DFT results

Formula & Space group & System & Functional & Remark & Result \\
\hline
P-doped InAs (F-43m, 5.6×10²⁰ cm⁻³, 3.12% of As sites substituted) & - & periodically arranged neutral impurities, cell dimensions from r2SCAN+rVV10 for the undoped crystal, no spin-orbit interaction & HSE06 on r2SCAN geometries & not checked against measurements & ΔE$_{V}$ on doping (host-core aligned) -0.012 eV; unfolded spectral weight of the valence band maximum 100 %; phosphorus character of the valence band edge 1.9 %; E$_{C}$(doped) − E$_{C}$(undoped) with the host cores aligned -0.001 eV; unfolded spectral weight of the conduction band minimum 100 %; P contribution to the conduction band minimum 1.6 % \\
H⁺ release from [CeF₂(H₂O)₇]²⁺ yielding [CeF₂(OH)(H₂O)₅]⁺ + H₂O in water & - & - & LC-ωPBE-D3(BJ)/SMD//B3LYP-D4 with no outer waters and a literature proton hydration energy & the same calculation in ωB97M-V/SMD missed its lab check; the method's mean absolute error on like measurements is 4.1 log units & −log K$_{a}$ at 25 °C -2.1 \\
bare Si0.5Ge0.5(100), with buckled dimers (p(2×2)) & - & Ru atom (bonded to H and 6 C, and to 2 Si and Ge of the surface) of intact adsorbed Ru(EtCp)2, coverage 0.82 per nm² & r2SCAN+rVV10 & one random arrangement of the alloy; partly dissociated, with a bond stretched by over 18% & Ru–H bond length 1.82 Å; minimum Ru–C bond length 2.18 Å; largest bond length d(Ru–C) 2.33 Å; d$_{min}$(Ru_ads–Si_surf) 2.45 Å; longest Ru–Si(surf) bond length 2.60 Å; Ru–Ge(surf) bond length 2.46 Å \\
α-cristobalite SiO2(101) with 4.9 single silanols per nm² & - & band of the O-H stretch of OH bonded to Si (2 modes per cell) at the reacting site after the step O-Hf(C5H5)2Cl* + H2O → O-Hf(C5H5)2(OH)* + HCl (earlier: HfCp2Cl2 binds at O-H and loses Cl as HCl), 1.6 nm² cell & GGA-PBEsol & another conformer than in r2SCAN+rVV10; the product may have lower forms & ⟨d⟩ of the stretching bonds 0.972 Å \\
SiH$_{3}$CH$_{3}$* → CH$_{3}$* + SiH$_{3}$* on tetragonal MoSi$_{2}$(112) (Si-terminated) with 4.0 PF$_{3}$/nm² preadsorbed & - & A = 1.24 nm² & rev-vdW-DF2 & this method missed its lab check on clean surfaces' barriers; the layer has a lower arrangement that the search missed; counts from the reactant's rearranged layer; the top may be too high, as its layer is in a higher form than the reactant's; the search may have missed a lower arrangement of the layer; only an estimate, as no saddle converged & transition-state energy referenced to the vapour-phase reactant 1.56 eV \\
tetragonal strontium titanate & - & substitutional rhodium impurity at the titanium site (Rh$_{Ti}$), total magnetic moment 3 μB for q = +2 and 2 μB for q = +1 & r²SCAN & the carrier changes its orbital on the way; depends on the cell's size; may include a distortion of the host itself; such barriers missed their lab check, and real ones can be far lower & classical thermal barrier for hole capture from the 1D configuration-coordinate model, starting charge state +1 0.05 eV \\
perovskite SrTiO$_{3}$:Nd,Al (3 Nd_Sr + 3 Al_Ti per 8 f.u.) & - & one SQS supercell relaxed to zero stress, P1 symmetry, a$_{pc}$ ≤ b$_{pc}$ ≤ c$_{pc}$, monodomain, fixed-strain response at T = 0 K & DFT-LDA & the same calculation in r2SCAN+rVV10 missed its lab check; the cell is polar, so this may be a frozen ferroelectric's response; omits the quantum motion that keeps real SrTiO3 non-polar & static relative permittivity ε$_{r}$ (lowest principal value) 38.7; intermediate principal static dielectric constant 72.7; static relative permittivity ε$_{r}$ (maximum principal value) 93.4 \\
θ-alumina & C2/m, monoclinic & hafnium–hydrogen defect pair (Hf$_{Al}$–H$_{i}$), charge -1, spin 1/2, on the Al site with 6 O at a mean 1.93 Å, about Cs symmetry, nucleus: O with 3 Al at 1.79 Å, 3.27 Å from the atom with the most spin & HSE & - & isotropic hyperfine parameter a for ¹⁷O -10.1 MHz; ¹⁷O anisotropic HFCC A$_{aniso}$ (A∥ = A$_{iso}$ + 2A_aniso) -1.68 MHz; ¹⁷O quadrupolar coupling constant C$_{Q}$ 2.95 MHz; asymmetry parameter of the electric-field-gradient (EFG) tensor 0.21; net unpaired spin inside the atomic Voronoi polyhedron 0.010 electrons; N$_{s}$↑ − N$_{s}$↓ in the atom's PAW sphere 0.001 electrons \\
amorphous HfO2 on monolayer WSe2 & - & O dangling bond (backed by two Hf) with F in place of the O (charge 0; 1.4 Å into the amorphous HfO2 from the interface; nearest its centre are F at 0.0 Å, Hf at 2.1 Å and Hf at 2.1 Å) in a stack & PBEsol on HSE06+D3(BJ) geometries & atoms' shifts narrowly missed their lab check; one small model of the interface & defect-induced initial-state O 1s binding-energy shift for one atom 4.0 Å from the defect center (higher-valued of 2 site types at that distance) 0.00 eV \\
a Ge dangling bond (backed by two Si and one Ge) with added OH near the interface of SiO2 on relaxed Si0.25Ge0.75(001) & - & 1.4 Å into the Si0.25Ge0.75 from interface 1 & r²SCAN & one site in one model; its depth differs with its charge; this method missed its lab check & bond length O-H (q = 0) 0.966 Å; O-H stretch harmonic vibrational frequency in the 0 charge state 3681 cm-1; fundamental O-H stretch frequency (anharmonic), charge state 0 3460 cm-1; harmonic O-D stretch wavenumber at charge state 0 2680 cm-1; anharmonic O–D stretching-mode wavenumber (q = 0) 2563 cm-1 \\
Pb_1 on Cu(111) & - & - & GGA-PBEsol & the same calculation in r2SCAN+rVV10 missed its lab check on barriers & hopping barrier along the easiest diffusion direction 0.041 eV \\
hydrogenated amorphous silicon carbon nitride (SiCN:H) with 21 at.% H (model composition Si$_{46}$N$_{32}$C$_{26}$H$_{28}$) & - & reaction Si-H + HCl → Si-Cl + H2 of one molecule with one Si-H bond, scission of one typical 1.49 Å bond, first shell of attacked Si: 1 H + 1 N + 2 C, of departing H: 1 Si & r2SCAN+rVV10 & this method missed its lab check on reaction energies; the glass is a bond-switching model; other bonds change too; this glass's gap and easiest reactions may be those of defects & net reaction energy (zero at infinitely separated molecule and glass, byproduct evolved as free gas, exothermic negative) -1.04 eV \\
interstitial O near the interface of Al2O3 on Al0.25Ga0.75N(0001) & - & 0.9 Å into the amorphous Al2O3 from interface 1, the Ga face, (0001), of Al0.25Ga0.75N against Al2O3, bonded to 3 Al at charge +1, bonded to 3 Al at charge -2, Fermi level at the VBM of Al0.25Ga0.75N, against O2 molecules & HISS & one site in one model; the defect moves or rebonds away from this site; not checked against measurements & defect formation energy E$_{f}$ for q = 0 0.50 eV \\
In-Ga-O in the amorphous phase (In:Ga at. ratio 1:1) & - & In atom (with a share of the trapped electrons; neighbours O at 2.21, 2.21, 2.24 and 2.50 Å; H at 2.03 Å; nearest metal Ga at 2.71 Å; 1.71 Å from the defect) at an O vacancy with one H 2.1 Å away (charge -1; as H on metal; the missing O was bonded to 1 In and 2 Ga; the metals nearest to the vacant site are Ga at 1.4 Å, In at 1.7 Å, Ga at 2.5 Å, Ga at 3.4 Å and Ga at 3.4 Å) & LAK on r2SCAN geometries & such values missed their lab check, which had only other elements; a learned potential made the glass; the structure isn't a minimum in HSE06; metals trap two of the electrons, and in HSE06 such forms are almost never as stable as charge +1 & QCC C_Q for In-115 -260 MHz; EFG tensor asymmetry 0.76 \\
gaseous SeMe(NHtBu) & - & name: (tert-butylamido)(methyl)selenium & r2SCAN-D4//ωB97X-D3(BJ) & not checked against measurements & vertical IP 8.01 eV \\
wurtzite gallium nitride & P6$_{3}$mc, hexagonal & substitutional niobium impurity at the gallium site (Nb$_{Ga}$), charge +1, spin 1/2, about C1 symmetry, nucleus: Ga with 4 N at 1.93 to 1.98 Å, 3.16 Å from the atom with the most spin & HSE & - & ⁶⁹Ga quadrupole coupling constant 15.5 MHz; asymmetry parameter of the electric-field-gradient (EFG) tensor 0.63; net unpaired spin inside the atomic Voronoi polyhedron 0.008 electrons; N$_{s}$↑ − N$_{s}$↓ in the atom's PAW sphere 0.004 electrons; l = 1 component of the spin population in the atom's PAW sphere 0.004 electrons; atomic d spin population ρ$_{d}$ (PAW sphere) 0.001 electrons \\